Crystal & Symmetry & System & Theory & Result \\
\hline
mercury monobromide & I4/mmm, no. 139 & lattice parameters set to HgCl values & PBEsol+D3 & calculated minimum direct energy gap 2.608 eV \\
Y2Se2Te & Immm, no. 71 & - & hybrid DFT (HSE06) & calculated minimum direct energy gap 2.620 eV \\
Sn2PtSe6 & P-31m, no. 162 & +1.5% (0001) biaxial strain & rev-vdW-DF2 & ΔE vs. the undeformed cell 4.022 meV/atom; ⟨σ∥⟩ (tension positive) 1.642 GPa \\
Mg4IrCu3 & P4/mmm, no. 123 & - & DFT-LDA & N(E) within ~0.2 eV of EF 0.386 states/eV per atom \\